HSE06 on r2SCAN geometries predicts that a Zn atom (bonded to 4 O; 2.31 Å from the defect) at an O vacancy holding one H (charge -1; as H on metal; the missing O was bonded to 1 In and 2 Ga; nearest metals Ga at 1.6 Å, Ga at 1.8 Å, In at 2.3 Å, Zn at 3.2 Å and Zn at 3.2 Å) in InGaZnO$_{4}$ (amorphous, low density, 4.75 g/cm³) (remark: such values missed their lab check; a learned potential made the glass; metals trap two of the electrons, and in HSE06 such forms are almost never as stable as charge +1) has a ⁶⁷Zn quadrupole coupling constant (C_Q) of 43.0 MHz. HSE06 on r2SCAN geometries predicts that a Zn atom (bonded to 4 O and 1 H; to 4 O without the defect; 1.74 Å from the defect) at an O vacancy holding two H (charge 0; as two H on metals; the missing O was bonded to 4 In; nearest metals In at 2.3 Å, In at 2.6 Å, In at 2.6 Å, In at 2.8 Å and Zn at 3.0 Å) in non-crystalline In-Zn oxide of metal composition In:Zn = 1:2 (remark: such values missed their lab check; a learned potential made the glass) has a ⁶⁷Zn quadrupole coupling constant (C_Q) of -14.0 MHz. LAK on r2SCAN geometries predicts that a Zn atom (bonded to 4 O; 3.08 Å from the defect) at an O vacancy holding two H (charge 0; as two H on metals; the missing O was bonded to 2 In and 2 Zn; nearest metals Zn at 1.9 Å, Zn at 2.3 Å, In at 2.4 Å, In at 2.6 Å and Zn at 2.7 Å) in non-crystalline In-Zn oxide of metal composition In:Zn = 1:3 (remark: such values missed their lab check; a learned potential made the glass; includes a lasting rearrangement of the glass) has a ⁶⁷Zn quadrupole coupling constant (C_Q) of -26.4 MHz. HSE06 on r2SCAN geometries gives a Zn atom (bonded to 5 O at 1.96 to 2.22 Å) in amorphous multicomponent oxide with In, Ga and Zn cations in a mole ratio of 1:1:4 (defect-free, quenched sample 3) (remark: such values missed their lab check; a learned potential made the glass) a ⁶⁷Zn quadrupole coupling constant (C_Q) of 16.8 MHz. r2SCAN gives a Zn atom (bonded to 4 O at 1.88 to 2.17 Å) in amorphous multicomponent oxide with In, Ga and Zn cations in a mole ratio of 3:1:2 (defect-free, quenched sample 5) (remark: such values missed their lab check; a learned potential made the glass) a ⁶⁷Zn quadrupole coupling constant (C_Q) of 39.2 MHz and a quadrupolar asymmetry of 0.35. r2SCAN predicts that a Zn atom (bonded to 4 O at 1.89 to 2.05 Å) in amorphous In-Ga-Zn oxide (In:Ga:Zn = 1:1:2) (defect-free, quenched sample 6) (remark: such values missed their lab check; a learned potential made the glass) has a ⁶⁷Zn quadrupole coupling constant (C_Q) of -17.2 MHz and a quadrupolar asymmetry of 0.63. HSE06 on r2SCAN geometries predicts that a Zn atom (bonded to 4 O; 3.66 Å from the defect) at interstitial H (charge -1; as a hydroxyl; nearest metals Zn at 2.3 Å, Zn at 2.4 Å, Zn at 2.4 Å, Zn at 2.5 Å and In at 2.8 Å) in amorphous In-Zn oxide (In:Zn = 1:5) (remark: such values missed their lab check; a learned potential made the glass; it may ionize in a larger cell; metals trap two of the electrons, and in HSE06 such forms are almost never as stable as charge +1) has a ⁶⁷Zn quadrupole coupling constant (C_Q) of 28.9 MHz. HSE06 on r2SCAN geometries gives a Zn atom (bonded to 4 O; 2.51 Å from the defect) (the lower in coupling of 2 such) at interstitial H (charge -1; as a hydroxyl; nearest metals Zn at 2.5 Å, Zn at 2.5 Å, Zn at 2.6 Å, Zn at 2.6 Å and Zn at 3.1 Å) in non-crystalline Ga-Zn oxide of metal composition Ga:Zn = 1:5 (remark: such values missed their lab check; a learned potential made the glass; metals trap two of the electrons, and in HSE06 such forms are almost never as stable as charge +1; includes a lasting rearrangement of the glass) a ⁶⁷Zn quadrupole coupling constant (C_Q) of -19.8 MHz. r2SCAN with semicore states predicts that a Zn atom (bonded to 4 O at 1.95 to 2.01 Å) in amorphous In-Ga-Zn oxide (In:Ga:Zn = 2:2:1) (defect-free, quenched sample 7) (remark: such values missed their lab check; a learned potential made the glass; the sign means little, as η is near 1) has a ⁶⁷Zn quadrupole coupling constant (C_Q) of -13.6 MHz. r2SCAN gives a Zn atom (bonded to 4 O; 3.45 Å from the defect) at an O vacancy holding one H (charge -1; as H on metal; the missing O was bonded to 3 Ga; nearest metals Ga at 1.4 Å, Ga at 1.6 Å, Ga at 2.2 Å, Ga at 3.4 Å and Zn at 3.4 Å) in non-crystalline Ga-Zn oxide of metal composition Ga:Zn = 2:1 (remark: such values missed their lab check; a learned potential made the glass; metals trap two of the electrons, and in HSE06 such forms are almost never as stable as charge +1) a ⁶⁷Zn quadrupole coupling constant (C_Q) of -19.2 MHz and a quadrupolar asymmetry of 0.88. r2SCAN gives a Zn atom (bonded to 4 O at 1.92 to 2.10 Å) in amorphous multicomponent oxide with In, Ga and Zn cations in a mole ratio of 3:1:1 (defect-free, quenched sample 1) (remark: such values missed their lab check; a learned potential made the glass) a ⁶⁷Zn quadrupole coupling constant (C_Q) of 29.3 MHz and a quadrupolar asymmetry of 0.53. HSE06 on r2SCAN geometries predicts that a Zn atom (bonded to 4 O at 1.95 to 2.01 Å) in amorphous multicomponent oxide with In, Ga and Zn cations in a mole ratio of 4:2:3 (defect-free, quenched sample 5) (remark: such values missed their lab check; a learned potential made the glass) has a ⁶⁷Zn quadrupole coupling constant (C_Q) of 29.3 MHz. HSE06 on r2SCAN geometries predicts that a Zn atom (bonded to 5 O; 3.43 Å from the defect) at interstitial H (charge -1; as H on metal; nearest metals Ga at 1.6 Å, Zn at 1.8 Å, Ga at 3.0 Å, Ga at 3.3 Å and Zn at 3.4 Å) in amorphous In-Ga-Zn oxide (In:Ga:Zn = 1:3:2) (remark: such values missed their lab check; a learned potential made the glass; usually not the lowest form at this charge) has a ⁶⁷Zn quadrupole coupling constant (C_Q) of -14.0 MHz. r2SCAN predicts that a Zn atom (with a share of the trapped electrons; neighbours O at 1.95, 1.98 and 2.11 Å; nearest metal Ga at 2.38 Å; 1.71 Å from the defect) at an O vacancy (charge 0; the missing O was bonded to 2 In, 1 Ga and 1 Zn; nearest metals Ga at 1.7 Å, Zn at 1.7 Å, In at 2.5 Å, In at 3.0 Å and Ga at 3.5 Å) in amorphous multicomponent oxide with In, Ga and Zn cations in a mole ratio of 5:1:3 (remark: such values missed their lab check; a learned potential made the glass) has a ⁶⁷Zn quadrupole coupling constant (C_Q) of 19.7 MHz and a quadrupolar asymmetry of 0.38. r2SCAN gives a Zn atom (bonded to 4 O and 1 H; to 5 O without the defect; 2.16 Å from the defect) at an O vacancy holding one H (charge +1; as H on metal; the missing O was bonded to 2 In, 1 Ga and 1 Zn; nearest metals In at 2.1 Å, Zn at 2.2 Å, In at 2.2 Å, Ga at 2.5 Å and Zn at 3.0 Å) in amorphous In-Ga-Zn oxide (In:Ga:Zn = 2:1:1) (remark: such values missed their lab check; a learned potential made the glass) a ⁶⁷Zn quadrupole coupling constant (C_Q) of 23.8 MHz and a quadrupolar asymmetry of 0.44. LAK on r2SCAN geometries gives a Zn atom (bonded to 5 O; to 4 O without the defect; 3.70 Å from the defect) at an O vacancy (charge 0; the missing O was bonded to 1 Ga and 3 Zn; nearest metals Ga at 1.6 Å, Zn at 1.6 Å, Zn at 1.9 Å, Zn at 2.5 Å and Zn at 3.3 Å) in amorphous In-Ga-Zn oxide (In:Ga:Zn = 1:3:6) (remark: such values missed their lab check; a learned potential made the glass) a ⁶⁷Zn quadrupole coupling constant (C_Q) of -18.8 MHz. r2SCAN gives a Zn atom (bonded to 5 O; 3.87 Å from the defect) at an O vacancy (charge 0; the missing O was bonded to 2 In and 2 Zn; nearest metals In at 2.0 Å, In at 2.2 Å, Zn at 2.6 Å, Zn at 3.1 Å and In at 3.7 Å) in amorphous multicomponent oxide with In, Ga and Zn cations in a mole ratio of 2:1:2 (remark: such values missed their lab check; a learned potential made the glass; it may ionize in a larger cell) a ⁶⁷Zn quadrupole coupling constant (C_Q) of 21.1 MHz and a quadrupolar asymmetry of 0.79.